DFT results

crystal	system	functional	remark	sublimation entropy at 298 K and 1 bar [J/(mol K)]
solid Mo(C5H8N2)(CO)5 (C5H8N2 has SMILES Cn1[c-][n+](C)cc1)	molecular crystal, space group Cc, 4 formula units per primitive cell, hypothetical packing copied from the Cr analogue	rev-vdW-DF2	this method missed its lab check on differences between like compounds; probably too high, as the crystal has no thermal expansion or disorder	245